Simulation summary

- Bi2RuZr4 (I4/mcm, No. 140): r2SCAN meta-GGA total spin magnetic moment with spin-orbit coupling 0.96 μB per formula unit
- BiNiY4 (P21/m, No. 11): r2SCAN meta-GGA total spin magnetic moment with spin-orbit coupling 0.72 μB per formula unit
- InPtZr6 (Pm-3, No. 200): r2SCAN meta-GGA total spin magnetic moment with spin-orbit coupling 0.92 μB per formula unit
- BaSr6Ir (C2/c): r2SCAN meta-GGA total spin magnetic moment with spin-orbit coupling 0.63 μB per formula unit
- Sr2Rh4SnSb3 (P-4m2): r2SCAN meta-GGA total spin magnetic moment with spin-orbit coupling 0.62 μB per formula unit
- Bi2La5Sb2 (Cmce, No. 64): r2SCAN+rVV10 total spin magnetic moment with spin-orbit coupling 1.69 μB per formula unit
- Cs2O12Pu3Y (C2/m, No. 12): r2SCAN meta-GGA total spin magnetic moment with spin-orbit coupling 4.73 μB per formula unit
- Fe3Li4Ni3O16Sn2 (Cm, No. 8): r2SCAN+U total spin magnetic moment with spin-orbit coupling 12.00 μB per formula unit
- Nb3O24P6Sn (R3, No. 146): r2SCAN meta-GGA total spin magnetic moment with spin-orbit coupling 0.99 μB per formula unit
- Gd5CuBi3 (P63/mcm): r2SCAN+rVV10 total spin magnetic moment with spin-orbit coupling 39.74 μB per formula unit
- Ti5SnSb2 (I4/mcm): r2SCAN meta-GGA total spin magnetic moment with spin-orbit coupling 0.68 μB per formula unit
- AuN3Sc4 (P63/mmc, No. 194): r2SCAN meta-GGA total spin magnetic moment with spin-orbit coupling 0.57 μB per formula unit